Simulation summary

According to r2SCAN+rVV10, a (100)-oriented surface of tellurium(IV) fluoride (TeF4) [P212121, No. 19] (top layer F, then F (out of TeF), F, Te (out of TeF), F and F, from the bulk band edges) has an electron affinity (EA) of 4.2 eV.

At the HSE06 level, C on N's site in c-Zr3N4 [I-43d] shows a trap level Et − Ev (-/+) of 0.80 eV and a trap depth Ec − Et (-/+) of 0.76 eV.

At the r2SCAN with HSE06 band edges level, a silicon interstitial defect (Si(i)) in hexagonal lanthanum sesquioxide (remark: further charges may be stable) shows a spectral width of the emission at room temperature (h⁺ capture, initial q = +2) of 0.71 eV.

According to r2SCAN with HSE06 band edges, O vacancy in SrBiO3 [C2/c] (site 8f at 0.18 0.03 0.37, in equilibrium with the phases into which the crystal would decompose) (remark: further charges may be stable) has a formation energy with the Fermi level at midgap of 1.26 eV.

According to r2SCAN with HSE06 band edges, tin replacing gallium (SnGa) in wurtzite gallium monoarsenide [P63mc, No. 186] (in the growth that favours it most) has a formation energy with the Fermi level at midgap of 0.44 eV.

At the r2SCAN+rVV10 level, Sn2TeSe6 [C2/m, No. 12] shows a Sn–Se nearest-neighbor distance of 2.71 Å and a Te–Se nearest-neighbor distance of 2.80 Å.

At the r2SCAN with HSE06 band edges level, antimony replacing zinc (SbZn) in IGZO (ZnInGaO4) [R3m, No. 160] (remark: further charges may be stable) shows a trap level Et − Ev (+/3+) of 2.21 eV and a trap depth Ec − Et (+/3+) of 0.80 eV.

According to r2SCAN, a (0001)-oriented surface of calcium zirconium phosphate (CaZr4(PO4)6) [R-3, No. 148] (top layer Zr, then 3 O) has an unoccupied surface-state position below the conduction band edge of 0.26 eV and a scalar surface stress ½ Tr f (positive if tensile) of 2.6 N/m.

According to r2SCAN, W on Hf's site next to a vacancy of Hf in monoclinic HfO2 [P21/c] (remark: W_Hf–v_Hf can rearrange into a lower defect) has a trap level Et − Ev (3-/2-) of 3.31 eV.

According to r2SCAN+rVV10 with HSE06 band edges, antimony replacing tin (SbSn) in SnCdAg2S4 [Pc, No. 7] (remark: further charges may be stable) has a 0–0 transition energy for hole capture starting from charge state -1 of 1.00 eV, a lattice relaxation energy for hole capture by the -1 charge state of 0.49 eV, an average phonon energy ⟨ħω⟩ for hole trapping at a defect of charge -1 of 9 meV, a lower limit of the Huang-Rhys parameter for hole capture at q = -1 of 52.1, a crossing-point barrier for nonradiative multiphonon hole capture by the center in charge state -1 of 0.13 eV and a vertical emission energy for radiative hole capture by the -1 state of 0.51 eV.

At the r2SCAN level, Sr3BO3P(0001) surface [P63/mmc, No. 194] (top layer a half-occupied layer of P, then Sr) shows a position of filled surface states above the valence band edge of 1.37 eV, an unoccupied surface-state position below the conduction band edge of 0.97 eV and a scalar surface stress ½ Tr f (positive if tensile) of -0.5 N/m.

According to r2SCAN, the (110) surface of pyrite-type ZnSe2 [Pa-3] (ending in ZnSe2 (out of Zn2Se2) over Se and, on the other side, ending in Se over Zn (out of Zn2Se2) and Se) has a mean specific surface energy of 0.36 J/m^2 and a mean direction-averaged surface stress (tensile positive) of 0.6 N/m.

According to r2SCAN, the (100) surface of Ca3Ag2Zn [P4/mmm] (ending in half a plane of Ag2Zn over 3 Ca) has a workfunction of 3.3 eV.

At the r2SCAN+rVV10 level, a (0001)-oriented surface of hafnium(IV) sulfide (HfS2) [P63/mmc, No. 194] (top layer S, then Hf, from the bulk band edges) shows an E_vac − E_VBM of 6.7 eV.

At the HSE06 level, aluminum replacing zinc (AlZn) in ZnBaPF [P4/nmm, No. 129] (remark: further charges may be stable) shows a trap level Et − Ev (0/+) of 1.21 eV and a donor ionization energy (0/+) of 0.01 eV.

At the HSE06 level, a (102)-oriented surface of tellurium pentoxide (Te2O5) [P21, No. 4] (top layer O (out of TeO), then Te (out of TeO), O (out of 3 O), O (out of TeO), Te (out of TeO), 2 O (out of 3 O), O (out of TeO), Te (out of TeO) and 3 O, from the bulk band edges) shows an E_vac − E_VBM of 8.3 eV.